| formula | case | functional | remark | piezoelectric tensor component d33 [pm/V] | piezoelectric tensor component d31 [pm/V] | piezoelectric tensor component d15 [pm/V] | d33,f of a substrate-clamped film along the c axis [pm/V] |
|---|---|---|---|---|---|---|---|
| wz-Ga0.75Sc0.25N with a cation-site Y concentration of 4.17% | zero pressure, one Ga34Sc12Y2N48 SQS, single-domain state | PBEsol | the same calculation in r2SCAN+rVV10 missed its lab check | 12.0 | -4.7 | -3.9 | 7.29 |
| wurtzite GaN with Mg on 4.17% of the cation sites and O on 4.17% of the anion sites | zero pressure, one Ga46Mg2N46O2 SQS, single-domain state | HSE06 | the same calculation in r2SCAN+rVV10 missed its lab check | 2.9 | -1.5 | -3.1 | 2.12 |
| wurtzite GaN with Nd on 25% of the cation sites | stress-free, one quasi-random Ga36Nd12N48 cell, single domain | r2SCAN | the same calculation in r2SCAN+rVV10 missed its lab check | 7.5 | -3.9 | -6.5 | 4.26 |
| wz-GaN with a cation-site Nd concentration of 4.17% | zero pressure, one Ga46Nd2N48 SQS, single-domain state | r2SCAN+rVV10 | this method missed its lab check | 3.2 | -1.7 | -3.9 | 2.30 |